When BaPb2SrO4 (space group Cmmm, #65) is calculated with MACE-MPA-0 (machine-learned potential) (remark: doubtful: the cell and its end members may not have kept one structure), the excess enthalpy over a mechanical mixture of Cmmm Ba3SrO4 and Cmmm Pb3SrO4 is -21.72 meV/atom.